DFT results

* Si_Ni substitutional defect in amorphous Ni₅₀Zr₅₀, mean over sites: PBEsol on r2SCAN geometries (remark: the same calculation in r2SCAN missed its lab check; a learned potential made the glass; only 2 sites gave a value; sites were chosen for an easy hop of the host's atom) activation energy of the vacancy hop relative to Ni's own (barrier difference less binding) 0.26 eV
* Ge_Ni substitutional defect in amorphous Ni₅₅W₄₅, mean over sites: PBEsol on r2SCAN geometries (remark: the same calculation in r2SCAN missed its lab check; a learned potential made the glass; only 2 sites gave a value; sites were chosen for an easy hop of the host's atom) activation energy of the vacancy hop relative to Ni's own (barrier difference less binding) -0.27 eV